DFT results

Within r²SCAN on r²SCAN+rVV10 geometries, the adsorbed product of the step O-In(NMe2)2* + H2O → O-In(NMe2)(OH)* + HNMe2 (earlier: In(NMe2)3 monomer binds at O-H and loses NMe2 as HNMe2) on amorphous InGaZnO4 bearing 6.9 OH groups per square nanometer (adsorbed at a surface density of 0.86 × 10¹⁴ per cm²) (remark: one small patch, and a learned potential made the glass; the surface is metastable, as it has a lower form; the product may have lower forms) is found to have an adsorbate-induced vacuum level shift relative to the adsorbate-free surface of -0.29 eV.
Within HSE06 ΔSCF on r²SCAN+rVV10 geometries, a C atom (in C5H2F6O2; bonded to H and 2 C) of reacted hexafluoroacetylacetone (enol) (turned into C6H5F6O2 (with CH3 from the slab, on Si)) on α-cristobalite SiO2(101) surface with 2.4 OSi(CH3)3 and 2.4 OH groups per nm² (adsorbed at a surface density of 0.61 × 10¹⁴ per cm²) (remark: not checked against measurements; one of several forms of this termination; other products may be lower) is found to have a C 1s binding energy minus that of C attached to H and 2 C in gas-phase hexafluoroacetylacetone of -2.19 eV.